First-principles data

With HSE06, we obtain for MnAsSe [P21/c, #14] a theoretical energy gap of 0.0 eV.
With HSE06, we obtain for the LaYAgCu(1 1 0) surface [F-43m, #216] (12.7 Å thick film) a theoretical energy gap of 0.0 eV.
With LDA, we obtain for BaAg3Sb2 [C2/m, #12] a theoretical energy gap of 0.0 eV.
Calculations on BaSrSi [Pnma, #62] with r²SCAN+SOC yield a theoretical energy gap of 0.2 eV.
Calculations on La5AgPb3 [P63/mcm, #193] with PBEsol yield a theoretical energy gap of 0.0 eV.
Calculations on Nb2VSi2 [P4/mbm, #127] with HISS yield a theoretical energy gap of 0.0 eV.
Calculations on the In2Al3Sb5(0 1 0) surface [Imm2, #44] (11.1 Å thick film) with r²SCAN yield a theoretical energy gap of 0.9 eV.
With HSE03, we obtain for PrRuGe [P4/nmm, #129] a theoretical energy gap of 0.0 eV.
With HSE06+D3(BJ), we obtain for a sheet of TaPt2SSe5 [Cm] (2 layers) a theoretical energy gap of 0.0 eV.
Calculations on the Sc2Co2Si(1 0 0) surface [Immm, #71] (5.6 Å thick film) with PBEsol yield a theoretical energy gap of 0.0 eV.
Calculations on Co4Ni5 [I4/mmm, #139] with r²SCAN+rVV10 yield a theoretical energy gap of 0.0 eV.
With r²SCAN, we obtain for the RuCo3Ni3(11-20) surface [R3m, #160] (5.0 Å thick film) a theoretical energy gap of 0.0 eV.